Computed values

Q: What does r2SCAN with half a core hole give for an O atom (neighbours Ga at 1.82 Å (which has 4 O), In at 2.10 Å (5 O), In at 2.13 Å (6 O)) in low-density a-InGaZnO4 model with ρ = 4.75 g·cm⁻³ (no defects, quench #2, broadening = 1 eV, energy calibrated to expt. ZnO peak) (remark: such values missed their lab check; a learned potential made the glass)?
A: The onset of the O K-edge absorption (where the cross-section reaches 0.25 Mb) is 531.86 eV, the centroid of the O K-edge absorption (over 528 to 548 eV) is 539.02 eV and the peak energy of the O K-edge absorption (the only peak) is 538.5 eV.

Q: What does r2SCAN+rVV10 give for the etch step (*O)SiF3 + HF(g) → *OH + SiF4(g) (HF breaking the last Si-O back bond, with a neighbouring group of the surface as the proton's relay; once the site has reacted with 2 HF) on amorphous SiO2 (4.1 OH/nm²) (site with one Si atom initially bonded to three F (1.56, 1.57, 1.57 Å) and one O (1.60 Å), 1.45 nm² surface cell) (remark: one patch of a glass that a learned potential made; one site of one small amorphous model; the surface is metastable, as it has a lower form)?
A: The zero-point correction to the activation barrier (from the adsorbed state) is -0.05 eV, the zero-point correction to the transition-state energy (relative to the separated reactants) is 0.03 eV, the zero-point correction to the adsorption energy before reaction is 0.08 eV and the zero-point correction to the reaction energy (from the separated reactants to the separated products) is 0.08 eV.